diamond cubic Si (Fd-3m), Sb on Si's site next to Zn on Si's site, net spin 1 μB at charge 0 and 0 μB at charge -1 / DD-r2SCAN (remark: the carrier changes its orbital on the way; such barriers missed their lab check, and real ones can be far lower) / Marcus capture barrier (electron capture at charge 0): 1.52 eV / Marcus capture barrier (hole capture at charge -1): 0.11 eV
HfO2 (Pca21), Si on Hf's site, net spin 0 μB at charge 0 and 1 μB at charge -1, in a metastable form at charge 0 / DD-r2SCAN (remark: other motions may carry the capture; the carrier changes its orbital on the way; from an extrapolated curve; such barriers missed their lab check, and real ones can be far lower) / Marcus capture barrier (hole capture at charge -1): 1.15 eV
α-quartz SiO2 (P3221, no. 154), B_i defect, total spin moment of 1 μB in the +2 charge state and 0 μB in the +1 charge state, with a metastable structure in the +1 charge state / DD-r2SCAN (remark: one charge is never the lowest (negative U); one vibration describes it poorly; such barriers missed their lab check, and real ones can be far lower) / Marcus capture barrier (electron capture at charge +2): 0.35 eV / classical capture barrier from the configuration-coordinate curves (hole capture at charge +1): 0.98 eV / Marcus capture barrier (hole capture at charge +1): 0.61 eV
sapphire (Al2O3), (H_i–Mg_Al) defect complex, net magnetization 2 μB (q = +2), 1 μB (q = +1) / HSE (remark: it has rearranged away from the named sites; one charge is never the lowest (negative U); from an extrapolated curve; such barriers missed their lab check, and real ones can be far lower) / Marcus capture barrier (hole capture at charge +1): 0.11 eV
3C-SiC (F-43m, no. 216), Zn_Si defect, net magnetization 1 μB (q = -1), 0 μB (q = -2) / r²SCAN (remark: from an extrapolated curve; such barriers missed their lab check, and real ones can be far lower) / Marcus capture barrier (electron capture at charge -1): 0.11 eV / classical capture barrier from the configuration-coordinate curves (hole capture at charge -2): 0.56 eV / Marcus capture barrier (hole capture at charge -2): 0.45 eV
bixbyite In2O3, Rh_In defect, In site, CN = 6 (O), d_avg = 2.18 Å, M = 2 μB (q = +2), 1 μB (q = +1) / HSE (remark: the carrier changes its orbital on the way; such barriers missed their lab check, and real ones can be far lower) / Marcus capture barrier (electron capture at charge +2): 0.63 eV
zinc-blende ZnS (F-43m, no. 216), Ge_Zn defect, net magnetization 1 μB (q = +1), 0 μB (q = 0) / r²SCAN (remark: such barriers missed their lab check, and real ones can be far lower) / Marcus capture barrier (electron capture at charge +1): 0.39 eV / classical capture barrier from the configuration-coordinate curves (hole capture at charge 0): 0.30 eV / Marcus capture barrier (hole capture at charge 0): 0.18 eV
beta-Ga2O3, (v_Ga–Mg_Ga) defect complex, 4-fold O-coordinated Ga site (mean distance 1.84 Å) and 6-fold O-coordinated Ga site (mean distance 2.00 Å), total magnetic moment 2 μB for q = -2 and 1 μB for q = -3, metastable configuration for q = -2 / r²SCAN (remark: the pair isn't bound at some charges; an unsure charge correction; its two charges lie on unlike sites; such barriers missed their lab check, and real ones can be far lower) / Marcus capture barrier (electron capture at charge -2): 0.35 eV
monoclinic ZrO2 (P21/c), Pt on Zr's site, net spin 1 μB at charge -3 and 0 μB at charge -4, in a metastable form at charge -3 / HSE (remark: it has rearranged away from the named sites; one charge is never the lowest (negative U); the host also self-traps holes; such barriers missed their lab check, and real ones can be far lower) / Marcus capture barrier (hole capture at charge -4): 0.96 eV
alpha-GaN, (P_N–Ca_Ga) defect complex, total spin moment of 0 μB in the +3 charge state and 1 μB in the +2 charge state, with a metastable structure in the +2 charge state / DD-r2SCAN (remark: it has rearranged away from the named sites; one charge is never the lowest (negative U); the same atoms are lower as another defect; a lower electronic state was found; the carrier changes its orbital on the way; one vibration describes it poorly; such barriers missed their lab check, and real ones can be far lower) / Marcus capture barrier (electron capture at charge +3): 0.10 eV / classical capture barrier from the configuration-coordinate curves (hole capture at charge +2): 0.69 eV / Marcus capture barrier (hole capture at charge +2): 0.14 eV
rutile SnO2 (P42/mnm), N on O's site, net spin 1 μB at charge +4 and 2 μB at charge +3, in a metastable form at charge +4 / HISS (remark: it has rearranged away from the named sites; the same atoms are lower as another defect; one charge is never the lowest (negative U); an unsure charge correction; one vibration describes it poorly; from an extrapolated curve; such barriers missed their lab check, and real ones can be far lower) / Marcus capture barrier (electron capture at charge +4): 0.11 eV / Marcus capture barrier (hole capture at charge +3): 0.39 eV
Si2N2O (Cmc21), Cu on Si's site, net spin 3 μB at charge 0 and 2 μB at charge -1 / DD-r2SCAN (remark: a real capture probably passes through an excited state; such barriers missed their lab check, and real ones can be far lower) / Marcus capture barrier (hole capture at charge -1): 0.25 eV
cubic CdTe, Te_i defect, net magnetization 1 μB (q = +1), 0 μB (q = 0) / HSE (remark: such barriers missed their lab check, and real ones can be far lower) / Marcus capture barrier (hole capture at charge 0): 0.00 eV
cubic Y2O3 (Ia-3, no. 206), vanadium atom occupying an yttrium lattice site, Y site, CN = 6 (O), d_avg = 2.28 Å, M = 1 μB (q = +1), 2 μB (q = 0) / DD-r2SCAN (remark: a real capture probably passes through an excited state; the carrier changes its orbital on the way; such barriers missed their lab check, and real ones can be far lower) / Marcus capture barrier (electron capture at charge +1): 1.32 eV
wurtzite AlN (P63mc, no. 186), (H_i–Ti_Al) defect complex, total spin moment of 0 μB in the +2 charge state and 1 μB in the +1 charge state, with a metastable structure in the +2 charge state / r²SCAN (remark: one charge is never the lowest (negative U); the pair isn't bound at some charges; such barriers missed their lab check, and real ones can be far lower) / Marcus capture barrier (electron capture at charge +2): 1.01 eV / classical capture barrier from the configuration-coordinate curves (hole capture at charge +1): 0.66 eV / Marcus capture barrier (hole capture at charge +1): 0.57 eV
diamond-cubic Ge (Fd-3m, no. 227), (v_Ge–P_Ge) defect complex, net magnetization 1 μB (q = -2), 0 μB (q = -3) / HISS (remark: other motions may carry the capture; the carrier moves to other atoms on the way, and a lower barrier may exist; such barriers missed their lab check, and real ones can be far lower) / Marcus capture barrier (hole capture at charge -3): 1.00 eV